DFT results

## the reaction Rh(hfac)(CO)2* → Rh(CO)2* + hfac* on Rh(211) precovered with 5.6 CO per nm², 1.78 nm² cell, hfac: hexafluoroacetylacetonate
rev-vdW-DF2 results
remark: this method missed its lab check on clean surfaces' barriers; the barrier may be too high, as the path starts above the reactants' lowest state; DFT didn't follow the whole path
intrinsic activation energy of the surface step, from the adsorbed reactant: 1.19 eV
energy of the activated complex relative to the reactant in the gas phase: -1.29 eV

## GaN(0001), with three F for every four top Ga atoms, ligand transfer F* + TiCl4 → Cl* + TiFCl3, which hands Cl to a top Ga atom (originally bonded to 3 N and 3 F), 1.40 nm² cell
HSE06-D3(BJ)//r²SCAN+rVV10 results
remark: r2SCAN+rVV10 missed its lab check on barriers; a higher saddle may lie on the way; a lower path may exist; a more strongly bound state lies off this path; other bonds change too; the polar slab has an unscreened field; the saddle may be that of another motion
effective activation energy Ea,eff (largest uphill climb from any state to a later one, desorption included): 2.05 eV

## Nb_Pd in Pd(100) (site depth 1.9 Å)
r²SCAN+rVV10 on rescaled rev-vdW-DF2 geometries results
remark: the same calculation in rev-vdW-DF2 missed its lab check on pure metals
E_sub (Nb replacing Pd, solid Nb and Pd as references): -3.19 eV
impurity segregation energy, E(this site) − E(same site type 3.9 Å deep): -0.21 eV

## bare α-Al2O3(0001), Cl atom (bonded to Sn; one of 2 alike) of intact adsorbed SnCl4, coverage 0.73 per nm²
r²SCAN ΔSCF on r²SCAN+rVV10 geometries results
remark: its lab check passed, but had no case like this; partly dissociated, with a bond stretched by over 18%; at best metastable, as a reacted form is lower
binding energy Eb of the chlorine 2p3/2 level with respect to the vacuum level of the surface without adsorbates (calibrated to one measured line): 203.08 eV

## an interstitial N2 molecule in amorphous Ga-Zn oxide (Ga:Zn = 2:1), at a site beside a void where it rests at charge 0 as an N2 molecule, with N bonded to no metal, and N bonded to no metal, Fermi level at the conduction band minimum, against N2 gas
HSE06 (relaxed in HSE06) results
remark: a learned potential made the glass; not checked against measurements; without dispersion; one site in one model
formation energy of the defect in the 0 charge state: 1.04 eV

## amorphous SiO₂ terminated with 2.1 OSiMe3 and 2.1 OH per nm², O atom (in C5H8O2; bonded to C, and to Si of the surface; accepting an H bond from O) of reacted acetylacetone (enol) (turned into C6H11O2 (with CH3 from the slab, on Si)), coverage 0.69 per nm²
PBEsol ΔSCF on r²SCAN+rVV10 geometries results
remark: not checked against measurements; one small patch, and a learned potential made the glass; the surface is metastable, as it has a lower form; other products may be lower
shift in oxygen 1s binding energy from that of oxygen bonded to carbon in acetylacetone vapor: -0.62 eV

## Ge(100)-2×1 fully covered by Cl-Ge-Ge-Cl dimers, recoil ejection of Ge from the surface, kick along the outward normal to the Ge atom, which has 4 Ge-Ge bonds to the surface and lies 3.28 Å below the highest atom, 1.28 nm² cell at 0 K, one trajectory after a recoil of 10.42 eV
r²SCAN molecular dynamics results
local magnetic moment in the atomic spheres of the Ge at 9.99 fs: 0.00 μB
local magnetic moment in the atomic spheres of the Ge at 21.59 fs: 0.00 μB
local magnetic moment in the atomic spheres of the Ge at 34.85 fs: 0.00 μB
local magnetic moment in the atomic spheres of the Ge at 49.47 fs: 0.00 μB
local magnetic moment in the atomic spheres of the Ge at 65.48 fs: 0.00 μB
local magnetic moment in the atomic spheres of the Ge at 82.36 fs: 0.00 μB

## dissociation NiCl₂* → NiCl* + Cl* on the Ni-terminated δ-Ni₂Si(100) surface (axis setting b < a < c) precovered with 22.9 Ni atoms per nm², 1.05 nm² cell
harmonic transition-state theory on optB88-vdW//rev-vdW-DF2 results
remark: the same calculation in rev-vdW-DF2 missed its lab check on clean surfaces' barriers; no saddle was found on the path
log10 of the backward rate constant in site⁻¹ s⁻¹ at 300 °C and unit coverages: 11.5
log₁₀ of the surface reaction probability per collision from the gas phase at 300 °C: 0.0

## anatase TiO2 in I41/amd, Mn on Ti's site, charge -2, spin 5/2, about D2d symmetry, nucleus: Mn with 6 O at 2.05 to 2.19 Å, part of the defect and with the most spin
DD-PBE0 on HSE06 geometries results
remark: not checked against measurements
CQ(⁵⁵Mn): 15.4 MHz

## amorphous indium zinc oxide with an atomic In:Zn ratio of 1:1, O atom (bonded to 2 In and 2 Zn; 3.56 Å from the defect) at an O vacancy holding two H (charge 0; as two H on metals; the missing O was bonded to 3 In and 1 Zn; nearest metals Zn at 1.9 Å, In at 2.1 Å, In at 2.2 Å, In at 2.8 Å and In at 3.0 Å)
r2SCAN results
remark: such values missed their lab check; a learned potential made the glass
¹⁷O quadrupole coupling C_Q (eQV_zz/h): 2.13 MHz
quadrupolar asymmetry: 0.56

## rock salt GaN with Zn on 4.17% of the cation sites and Sn on 4.17% of the cation sites, stress-free, one quasi-random Ga44Zn2Sn2N48 cell
PBEsol results
remark: the same calculation in HSE06 missed its lab check
calculated band gap Eg (counting any defect levels): 0.29 eV

## interstitial oxygen in amorphous indium gallium oxide (In:Ga = 1:1), at a site where it rests at charge 0 as a peroxide ion, with O bonded to Ga at 1.90 Å, In at 2.18 Å, In at 2.53 Å, and O bonded to In at 2.13 Å, In at 2.43 Å, Fermi level at the conduction band minimum, against ½O2
r2SCAN results
remark: a learned potential made the glass; not checked against measurements, and a related check on crystals missed; one site in one model
formation energy of the defect in the -2 charge state: -1.10 eV